## an O vacancy in amorphous In-Ga-Zn oxide (In:Ga:Zn = 5:1:3), 168-atom sample no. 3
DD-PBE0 results
remark: a learned potential made the glass; not checked against measurements
CTL (+2/0) depth from the CBM, most stable site at each charge: -0.32 eV

## clean TiN(100), MoCl5 adsorbed on a full inhibitor layer of bis(dimethylamino)dimethylsilane (bound by SiMe2(NMe2)2 → SiC4H12N* + C2H6N*; 1.1 per nm²), less one molecule per cell,, 1.78 nm² periodic slab model
r2SCAN+rVV10 results
remark: not checked against measurements
energy of molecular adsorption, with negative values meaning bound: -6.82 eV

## gas-phase formation of MoO$_2$ClI and SiH$_2$ClI from MoO$_2$I$_2$ and SiH$_2$Cl$_2$ via ligand exchange
transition-state theory with Eckart tunneling on ωB97M-V//ωB97X-D3(BJ) results
remark: not checked against measurements
log₁₀ of the rate coefficient in cm³ molecule⁻¹ s⁻¹ at 100 °C in the high-pressure limit: -30.3
log₁₀ of the rate coefficient in cm³ molecule⁻¹ s⁻¹ at 200 °C in the high-pressure limit: -27.1
log₁₀ of the rate coefficient in cm³ molecule⁻¹ s⁻¹ at 300 °C in the high-pressure limit: -25.0
log₁₀ of the rate coefficient in cm³ molecule⁻¹ s⁻¹ at 400 °C in the high-pressure limit: -23.4

## near-interface oxygen vacancy in a-HfO$_2$/a-InGaZn$_4$O$_7$, 4.0 Å from interface 2 in a-InGaZn$_4$O$_7$, coordinated by 1 Ga and 2 Zn
TASK results
remark: one site in one model; the glass itself may hold the carrier; includes a wider rearrangement of the stack; not converged with the cell's size; a lower structure may be missing; the same calculation in HSE06 missed its lab check
(+2/0) charge transition level above the a-InGaZn$_4$O$_7$ VBM: 1.79 eV

## amorphous In-Ga-Zn oxide (In:Ga:Zn = 10:1:1), O atom (bonded to 2 In and 2 Zn at 1.98 to 2.14 Å), defect-free, quenched sample 4
r2SCAN with semicore states results
remark: such values missed their lab check; a learned potential made the glass
¹⁷O quadrupole coupling constant (C_Q): -1.76 MHz

## pristine NiSi(010) in the Pnma setting with b as the smallest lattice parameter, S atom (bonded to H and C, and to Ni of the surface) of intact adsorbed MeSH, 0.89 nm⁻² coverage
r2SCAN ΔSCF on r2SCAN+rVV10 geometries results
remark: not checked against measurements; the thin slab distorts; the surface is metastable, as it has a lower form; at best metastable, as a reacted form is lower
core-level S 2p3/2 binding-energy shift (relative to S bonded to H and C in gaseous MeSH, after adding the adsorbate-free surface's work function): -0.85 eV
initial-state part of the S 2p3/2 shift (relative to S bonded to H and C in gaseous MeSH, after adding the adsorbate-free surface's work function): 1.97 eV
final-state (screening) part of the S 2p3/2 shift (relative to S bonded to H and C in gaseous MeSH, after adding the adsorbate-free surface's work function): -2.82 eV

## GaInO$_4$Zn [R3m, no. 160], substitutional scandium impurity at the zinc site, ordered host, defect charge +1, defect density 1E20/cm³, carrier scattering of phonons omitted, direction-averaged
PBEsol (partly with r2SCAN force constants) + T-matrix and Boltzmann transport results
remark: the same calculation in r2SCAN missed its lab check on dopants that give free carriers; the defect's scattering is probably a little low; the real, disordered material conducts heat much less well; probably a little high, from the phonon mesh
loss of lattice thermal conductivity (LTC) at room temperature: 4.4 %
extra thermal resistivity at room temperature: 2.0 m K/kW

## H$_2$PO$_4$⁻-assisted hydrolysis of the Si–O bond in SiF$_3$-OSi(OH)$_3$ (SiO$_2$ cluster model) in aqueous solution, 3 extra explicit H2O, [etchant] = 1 M, associative pathway
ωB97M-V/SMD//B3LYP-D4 results
remark: this method missed its lab check
ΔE$_{elec}$ of TS4 (Si–O cleavage) vs. separated reactants: -47.6 kJ/mol
ΔE$_{elec}$ of the product complex vs. separated reactants: -69.8 kJ/mol

## In3AlAs4 [P-43m], F on As's site, an ordered alloy
r2SCAN+rVV10 with HSE06 band edges results
zero-phonon line for hole capture in charge state +1: 0.63 eV
E$_{rel}$ (h⁺ capture at q = +1): 0.80 eV
average phonon energy ⟨ħω⟩ for hole trapping at a defect of charge +1: 11 meV
lower limit of the Huang-Rhys parameter for hole capture at q = +1: 72.9
classical activation barrier to radiationless hole capture at a centre of charge +1: 0.01 eV

## HCl_ad → Cl_ad + H_ad on MoSi$_2$(112) (tetragonal, Si termination, preadsorbed F at 9.7 nm⁻²), periodic surface cell of 1.24 square nanometres
r2SCAN+rVV10//rev-vdW-DF2 results
remark: not checked against measurements; the surface itself rearranges; the layer rearranges into a higher form than its reference, and a lower one may exist; may include a further rebuilding of the surface
energy of reaction with all species adsorbed separately: -0.58 eV

## gas-phase reaction TaF5 + SiH4 → TaHF4 + SiH3F
ωB97M(2)//PBE0-D3(BJ) results
remark: not checked against measurements
reaction enthalpy ΔH$_r$ at T = 298 K: 49.6 kJ/mol

## otherwise H-passivated Si(001)-2×1 surface with rebonded SB steps, reaction SiH2Cl2(g) → SiH2Cl* + Cl* (dissociative adsorption; SiH2Cl goes to the Ge atom and Cl to the Si atom) at two neighbouring rebonded atoms at a step's foot (bare Si and bare Ge), 4.73 nm² simulation cell
transition-state theory on rev-vdW-DF2//r2SCAN+rVV10 results
remark: r2SCAN+rVV10 missed its lab check on barriers; a barrierless path may exist
log10(rate/s⁻¹) per free site from the gas at 1 Torr, 600 °C: 4.1
log10(rate/s⁻¹) per free site from the gas at 1 Torr, 800 °C: 3.7
log10(rate/s⁻¹) per free site from the gas at 1 Torr, 1000 °C: 3.4
base-10 logarithm of the rate constant (s⁻¹) at 400 °C, with the adsorbed state as the initial state: 11.1
base-10 logarithm of the rate constant (s⁻¹) at 600 °C, with the adsorbed state as the initial state: 11.3
base-10 logarithm of the rate constant (s⁻¹) at 800 °C, with the adsorbed state as the initial state: 11.4